Task: estimate the LAK on r2SCAN geometries result for an O atom (bonded to 1 Ga and 2 Zn; 2.70 Å from the defect) at an O vacancy (charge +2; the missing O was bonded to 1 In, 1 Ga and 1 Zn; nearest metals Zn at 2.0 Å, In at 2.3 Å, Ga at 2.5 Å, Zn at 3.1 Å and In at 3.3 Å) in InGaZnO4 quenched into the amorphous state at 270 K ps⁻¹ (remark: such values missed their lab check; a learned potential made the glass).
Answer: ¹⁷O quadrupolar coupling constant C_Q 5.34 MHz